With PBEsol, we obtain for trigonal AlCu₂InO₄ (space group P3̄m1) ((0001) in-plane biaxial strain of +1.6%) a total energy per atom referenced to zero strain of 3.780 meV/atom and a half-trace of the in-plane stress tensor (compression negative) of 3.450 GPa. Calculations on tetragonal BiO₂Y₂ (space group I4/mmm) ((001) in-plane biaxial strain of +1.5%) with PET-OMAD-S (machine-learned potential) yield a total energy per atom referenced to zero strain of 5.056 meV/atom and a half-trace of the in-plane stress tensor (compression negative) of 2.618 GPa. With MEAM (force field), we obtain for tetragonal FeMn₃Ni₁₂ (space group P4/mmm) ((001) in-plane biaxial strain of +4.5%) a total energy per atom referenced to zero strain of 28.20 meV/atom and a half-trace of the in-plane stress tensor (compression negative) of 8.429 GPa. With CHGNet 0.3.0 (machine-learned potential), we obtain for monoclinic GeN₂OSi (space group Cm) (under biaxial strain of -2.25% in the (001) plane, other dimensions fixed) a total energy per atom referenced to zero strain of 7.894 meV/atom and a half-trace of the in-plane stress tensor (compression negative) of -4.148 GPa. With Tersoff (force field), we obtain for GeSi3 (space group P3m1) (+2.4% biaxial strain in the (0001) plane, other dimensions held) a total energy per atom referenced to zero strain of 16.18 meV/atom and a half-trace of the in-plane stress tensor (compression negative) of 4.977 GPa. With PET-OMat-S (machine-learned potential), we obtain for tetragonal Ag₃Ni₃Sn₂ (space group P4̄m2) ((110) in-plane biaxial strain of -1%) a total energy per atom referenced to zero strain of 0.475 meV/atom and a half-trace of the in-plane stress tensor (compression negative) of -0.461 GPa. With PBEsol, we obtain for tetragonal Cs₂F₂H₂Mg (space group I4/mmm) (ε_[001] = +3%, uniaxial) a total energy per atom referenced to zero strain of 0.993 meV/atom and a uniaxial tensile stress (negative in compression) of 0.723 GPa. With PBE, we obtain for trigonal Cd₂HgS₂Se (space group P3m1) ((0001) in-plane biaxial strain of +1.6%) a total energy per atom referenced to zero strain of 3.295 meV/atom and a half-trace of the in-plane stress tensor (compression negative) of 1.299 GPa. With PBEsol, we obtain for CuPt-ordered AsGa₂P ((112̄0) in-plane biaxial strain of -0.75%) a total energy per atom referenced to zero strain of 1.268 meV/atom and a half-trace of the in-plane stress tensor (compression negative) of -1.278 GPa. With RPBE, we obtain for cubic calcium sulfate (CaSO₄) (space group F4̄3m) (ε_[111] = +1%, uniaxial) a total energy per atom referenced to zero strain of 0.277 meV/atom and a uniaxial tensile stress (negative in compression) of 0.266 GPa. With GFN1-xTB (tight binding), we obtain for monoclinic AlGa₃O₆ (space group Cm) ((010) in-plane biaxial strain of -1%) a total energy per atom referenced to zero strain of 1.747 meV/atom and a half-trace of the in-plane stress tensor (compression negative) of -2.568 GPa. Calculations on rhombohedral Mg₃O₇Zn₄ (space group R3m) (under biaxial strain of +2% in the (112̄0) plane, other dimensions fixed) with rigid-ion Morse (force field) yield a total energy per atom referenced to zero strain of 8.748 meV/atom and a half-trace of the in-plane stress tensor (compression negative) of 5.656 GPa. Calculations on trigonal Ag₂BrCl₂Li (space group P3m1) ((0001) in-plane biaxial strain of +1.5%) with PBEsol yield a total energy per atom referenced to zero strain of 0.985 meV/atom and a half-trace of the in-plane stress tensor (compression negative) of 0.568 GPa. Calculations on Cs2HgCl4 (space group P21) (+0.8% biaxial strain in the (010) plane) with PBEsol yield a total energy per atom referenced to zero strain of 0.154 meV/atom and a half-trace of the in-plane stress tensor (compression negative) of 0.152 GPa. With PBEsol, we obtain for trigonal BiSbTe (space group P3m1) (ε_[11̄00] = +4.5%, uniaxial) (remark: doubtful) a total energy per atom referenced to zero strain of 8.401 meV/atom. With PBEsol, we obtain for trigonal lithium niobate (ε_[112̄0] = +2%, uniaxial) a total energy per atom referenced to zero strain of 1.946 meV/atom and a uniaxial tensile stress (negative in compression) of 3.298 GPa.